Computed values

non-crystalline InGaZnO4, O atom (bonded to 2 Ga and 2 Zn; 3.75 Å from the defect) at an O vacancy holding one H (charge -1; as H on metal; the missing O was bonded to 1 In, 1 Ga and 1 Zn; nearest metals In at 1.9 Å, Ga at 2.1 Å, Zn at 2.1 Å, Ga at 2.8 Å and Ga at 3.2 Å) by r2SCAN (remark: such values missed their lab check; a learned potential made the glass; it may ionize in a larger cell; metals trap two of the electrons, and in HSE06 such forms are almost never as stable as charge +1) -> nuclear quadrupole coupling constant C_Q of ¹⁷O -2.76 MHz, η (EFG) 0.51